With PBE, we obtain for wurtzite gallium(III) phosphide (P6_3mc) (+3% (0001) biaxial strain) (remark: doubtful) an average ε_∞ of 10.84 and a n_∞ (orientational average) of 3.293. As measured, unstrained GaP (F-43m) has a refractive index of 3.31 (visible). As measured, unstrained GaP (zincblende, F-43m) has an electronic permittivity of 8.9.